First-principles data

We ran r2SCAN meta-GGA on a phosphorus atom occupying an oxygen lattice site (P_{O}) in ferroelectric SrBi2Ta2O9 (on the 8b site with 1 Ta neighbours at a mean 1.89 Å) and found that its nearest-neighbour P–O distance, charge state +7 is 1.53 Å, its distance of the P atom from the lattice site, charge +7 is 1.60 Å, its nearest-neighbour P–Ta distance, charge state -1 is 2.39 Å and its distance of the P atom from the lattice site, charge -1 is 0.59 Å.